With GGA-PBEsol, we obtain for lead substituting for aluminum in AlNbRu2 in Fm-3m, no. 225 (1 in 8) a substitution energy E_sub of 2.86 eV.
With PET-OMat-S (machine-learned potential), we obtain for a (1 0 0)-oriented surface of petříčekite (copper diselenide) (7.4 Å film) a surface energy σ of 0.41 J m⁻².
With GGA-PBEsol, we obtain for a (11-20)-oriented surface of ordered Ga0.5Al0.5N in P3m1, no. 156 (6.3 Å film) an IP of 5.91 eV.
Calculations on a (0 1 0)-oriented surface of ordered Zr0.5Ti0.5S2 in P2_1/m, no. 11 (5.6 Å film) with GGA-PBEsol (remark: doubtful: it includes the strain energy of another functional's geometry) yield a surface energy σ of 0.94 J m⁻².
With PET-OMAD-S (machine-learned potential), we obtain for Pb4SeSnTe4 in R3m, no. 160 an elastic stiffness coefficient c44 of 40.48 GPa.
With DFT-LDA, we obtain for a neutral missing silicon atom (site 2 of 14) in CGeSi14 in P3m1, no. 156 (48-atom cell) a density of states within about 0.4 eV of the Fermi energy of 0.140 states/eV per atom.
In the lab, the (110) surface of InAs (F-43m) shows an electron affinity of 4.9 eV (single crystal, (110) face, photoelectric threshold minus gap). Calculations on a (1 1 0)-oriented surface of ZB indium monoarsenide (10.9 Å film) with r2SCAN meta-GGA yield a CBM depth below vacuum of 4.25 eV.
Experiment gives Al2O3 (phase not stated) an electron affinity of 1.35 eV. Calculations on a (11-20)-oriented surface of aluminum(III) oxide (Al2O3) in R-3, no. 148 (4.8 Å film) with PBE0@PBE yield a CBM depth below vacuum of 2.71 eV.